Calculated properties

* gallium monoarsenide, tin-nitrogen pair (Sn_Ga–N_As), charge -1, C3v symmetry, local vibrational mode: the only one, 2-fold degenerate: r²SCAN share of the mode's kinetic energy (on the defect's N) 0.91, share of the mode's kinetic energy (on a Ga 1.93 Å from the defect's N, the highest in share of 3 such) 0.03, share of the mode's kinetic energy (on a Ga 1.93 Å from the defect's N, the 2nd highest in share of 3 such) 0.03, share of the mode's kinetic energy (on a Ga 1.93 Å from the defect's N, the 3rd highest in share of 3 such) 0.03
* 4H-carborundum (P63mc), complex formed by a substitutional vanadium impurity at the silicon site and carbon on the silicon site, 4H polytype, charge -1, C1 symmetry, local vibrational mode: the 4th highest of 5 found about its light atoms, mostly of atoms other than the defect's C, in a phonon gap: r²SCAN (remark: the defect has a further local mode, which wasn't calculated) share of the mode's kinetic energy (on a C 1.61 Å from the defect's C) 0.29, share of the mode's kinetic energy (on a nearby C) 0.16, share of the mode's kinetic energy (on a C 1.70 Å from the defect's C) 0.14, share of the mode's kinetic energy (on a C 1.67 Å from the defect's C) 0.10, share of the mode's kinetic energy (on a C 1.69 Å from the defect's C) 0.03, share of the mode's kinetic energy (on a nearby V) 0.03
* molybdenite (moly disulfide) (P63/mmc), hydrogen-tantalum pair (H_i–Ta_Mo), 2H polytype, at the measured lattice, charge 0, C2v symmetry, local vibrational mode: the 2nd highest of 4: r²SCAN share of the mode's kinetic energy (on the defect's H) 0.99, angle of the motion from the c axis (for the defect's H) 90 degrees
* CuAu-I ordered InGaAs2 (P-4m2), Be on Ga's site next to Si on In's site, In and Ga in alternate (001) planes (the real alloy is mostly random), charge 0, C1 symmetry, local vibrational mode: the 5th highest of 6: r²SCAN share of the mode's kinetic energy (on the defect's Si) 0.81, share of the mode's kinetic energy (on an As 2.42 Å from the defect's Si, the higher in share of 2 such) 0.07, share of the mode's kinetic energy (on an As 2.43 Å from the defect's Si) 0.06, share of the mode's kinetic energy (on an As 2.42 Å from the defect's Si, the lower in share of 2 such) 0.02, angle of the motion from the c axis (for the defect's Si) 69 degrees